First-principles data

Crystal  Space group  Case  Functional  Remark  Result
aluminum arsenide  -  oxygen–silicon complex (O_As–Si_Al)  DFT-HSE06  -  total spin moment for q = +2 0 μ_B; total spin moment for q = +1 1 μ_B; total spin moment for q = 0 0 μ_B
Ce3CI5(010) surface  P-1  I-terminated, with I and CeI beneath  DFT-r2SCAN  -  sphere-integrated magnetisation of the outermost cerium atoms 1.14 μ_B
HgCu2SiTe3Se  Cm  selenium vacancy  DD-RSH-CAM  -  (0/1-) acceptor level above the valence band 0.78 eV; (0/1-) acceptor level below the conduction band 0.11 eV; (1-/2-) double acceptor level above the valence band 0.89 eV; (1-/2-) double acceptor level below the conduction band 0.00 eV
L10 MnIr  P4/mmm  (001) surface, ending in Mn over Ir  DFT-r2SCAN  -  workfunction 4.0 eV
La4Bi2S9  Pnma  S vacancy, site 4c at 0.5 0.25 0.61, in the growth that favours it most  r²SCAN+rVV10 with HSE06 band edges  further charges may be stable  formation energy (charge +2, Fermi level at VBM) -0.82 eV; formation energy (charge +1, Fermi level at VBM) 0.44 eV; formation energy (charge 0, Fermi level at VBM) 1.44 eV
tetragonal lutetium pyrogermanate  -  neutral oxygen vacancy, 4a position, fractional coordinates 0.8, 0.8, 0, oxygen-rich environment  DFT-r2SCAN  -  formation energy E_f 3.7 eV
BaTi6O13  P-1  (100) surface, ending in O over O and TiO, from the bulk band edges  DFT-HSE06  -  IP 8.2 eV
ZnCa2AsP  Cmc21  neutral arsenic vacancy, As-rich chemical potentials  DFT-r2SCAN  -  formation energy E_f 3.5 eV